Computed values

An O atom (neighbours In at 2.05 Å (which has 5 O), In at 2.08 Å (5 O), In at 2.20 Å (6 O); 2.98 Å from the defect) at an O vacancy (charge +2; the missing O was bonded to 1 In, 1 Ga and 2 Zn; nearest metals Zn at 2.0 Å, Zn at 2.3 Å, In at 2.6 Å, Ga at 2.6 Å and In at 3.3 Å) in amorphous 3:1:2 indium-gallium-zinc oxide (spectral broadening 1 eV, measured ZnO peak used as the energy calibration standard) was studied in r2SCAN with a full core hole (remark: such values missed their lab check; a learned potential made the glass), where its onset energy of the oxygen K-edge NEXAFS spectrum at the 0.25 Mb level equals 530.62 eV, its normalized first moment of the O K-edge XAS spectrum over 528–548 eV equals 538.30 eV, its oxygen K-edge absorption peak energy (1st of 5 peaks) equals 532.8 eV, its photon energy of O K-edge absorption peak 2 of 5 equals 535.6 eV, its position of the 3rd of 5 oxygen K-edge X-ray absorption peaks equals 538.5 eV and its position of the 4th of 5 absorption peaks at the O K edge equals 541.0 eV.
Within r2SCAN with a full core hole, an O atom (neighbours Ga at 1.83 Å (which has 4 O), Ga at 1.85 Å (4 O), In at 2.32 Å (6 O)) in amorphous 1:2:1 indium-gallium-zinc oxide (sample 4, generated by quenching, no defect introduced, smeared by 1 eV, energy axis anchored to the peak position measured for ZnO) (remark: such values missed their lab check; a learned potential made the glass) is found to have an onset energy of the oxygen K-edge NEXAFS spectrum at the 0.25 Mb level of 532.36 eV, a normalized first moment of the O K-edge XAS spectrum over 528–548 eV of 538.36 eV, an oxygen K-edge absorption peak energy (1st of 3 peaks) of 533.9 eV, a photon energy of O K-edge absorption peak 2 of 3 of 536.0 eV and a position of the 3rd of 3 oxygen K-edge X-ray absorption peaks of 541.0 eV.
Within r2SCAN with half a core hole, an O atom (neighbours Ga at 1.87 Å (which has 5 O), Ga at 1.89 Å (5 O), Ga at 1.89 Å (4 O); 2.71 Å from the defect) at an O vacancy (charge +2; the missing O was bonded to 3 Ga; nearest metals Ga at 1.9 Å, Ga at 2.1 Å, Ga at 2.3 Å, Ga at 3.0 Å and Ga at 3.1 Å) in Ga2O3 in the amorphous state (spectral broadening 1 eV, measured ZnO peak used as the energy calibration standard) (remark: such values missed their lab check; a learned potential made the glass; includes a lasting rearrangement of the glass) is found to have an onset energy of the oxygen K-edge NEXAFS spectrum at the 0.25 Mb level of 532.86 eV, a normalized first moment of the O K-edge XAS spectrum over 528–548 eV of 539.62 eV, an oxygen K-edge absorption peak energy (1st of 3 peaks) of 535.3 eV, a photon energy of O K-edge absorption peak 2 of 3 of 537.9 eV and a position of the 3rd of 3 oxygen K-edge X-ray absorption peaks of 540.8 eV.
Within r2SCAN with half a core hole, an O atom (of a hydroxyl; neighbours In at 2.18 Å (which has 5 O), In at 2.23 Å (6 O), In at 2.52 Å (6 O); H at 0.970 Å; 0.97 Å from the defect) at interstitial H (charge +1; as a hydroxyl; nearest metals In at 2.6 Å, In at 2.6 Å, In at 2.8 Å, Ga at 3.3 Å and In at 3.3 Å) in InGaZnO4 in the amorphous state (spectral broadening 1 eV, measured ZnO peak used as the energy calibration standard) (remark: such values missed their lab check; a learned potential made the glass) is found to have an onset energy of the oxygen K-edge NEXAFS spectrum at the 0.25 Mb level of 533.57 eV, a normalized first moment of the O K-edge XAS spectrum over 528–548 eV of 539.90 eV, an oxygen K-edge absorption peak energy (1st of 4 peaks) of 536.1 eV, a photon energy of O K-edge absorption peak 2 of 4 of 539.6 eV, a position of the 3rd of 4 oxygen K-edge X-ray absorption peaks of 543.3 eV and a position of the 4th of 4 absorption peaks at the O K edge of 546.1 eV.